Calculated properties

DFT-HSE06 run on ScTaCl8 in P2, +1% biaxial strain in the (001) plane (remark: doubtful: it includes the strain energy of another functional's geometry) finished: energy relative to the unstrained cell = -2.423 meV/atom
DFT-r2SCAN run on ordered In0.5Sc0.5N in Cm, No. 8 (remark: doubtful) finished: hole mass (harmonic mean over directions) = 0.698 m_e
PBE+D3 run on NaMgF3 (sodium magnesium fluoride) in Pnma, No. 62, uniaxial strain ε = +4.5% along [100] finished: energy relative to the unstrained cell = 8.036 meV/atom, uniaxial stress, positive in tension = 4.820 GPa
DFT-HSE06 run on VNbO4 in Cmmm, -1.5% uniaxial strain along [100] finished: largest spin moment on one atom = 1.470 μB
r2SCAN+D3(BJ) run on SiCl3 in C2/m, +4.5% shear strain between [010] and [100] finished: mean distance to the nearest neighbour = 2.030 Å, shortest distance from Cl to its first shell of neighbours = 2.028 Å, longest distance from Cl to its first shell of neighbours = 2.032 Å
DFT-HSE06 run on Ge3S2Te3Se, ultrathin sheet finished: calculated band gap = 0.00 eV
RPBE run on ordered Al0.25In0.75 in Pm-3m, No. 221 finished: calculated band gap = 0.00 eV
PET-OMAD-S (machine-learned potential) run on Al3As2Sb in Imm2 finished: shear modulus (Hill average) = 34.17 GPa, Young's modulus (Hill average) = 86.30 GPa, Poisson's ratio (Hill average) = 0.263, Vickers hardness (empirical estimate) = 5.160 GPa, longitudinal speed of sound in a polycrystal = 5.196 km/s, transverse speed of sound in a polycrystal = 2.948 km/s
DFT-PBEsol run on ordered CsI0.5Br0.5 in Fm-3m, No. 225, -0.8% equibiaxial strain in (001) finished: lowest optical phonon at the zone centre (negative if imaginary) = 53.37 cm⁻¹, mean electronic relative permittivity = 3.345
PBE+D3(BJ) run on NiCdO4 (nickel cadmium oxide) in Amm2, No. 38, at 5 gigapascals finished: density of states within about 0.2 eV of the Fermi level = 0.487 states/eV per atom, spin polarisation near the Fermi level = -16.23 %, largest spin moment on one atom = 0.165 μB
DFT-r2SCAN run on Ti2CrMoAl12 in P4/mmm, +1.5% uniaxial strain along [100] finished: calculated band gap = 0.00 eV
SevenNet-l3i5 (machine-learned potential) run on Fe2NiPtB4 (iron nickel platinum boride) in Pm, No. 6, under biaxial strain of -3% in the (001) plane, other dimensions fixed finished: energy relative to the unstrained cell = 30.99 meV/atom, mean in-plane stress, positive in tension = -18.77 GPa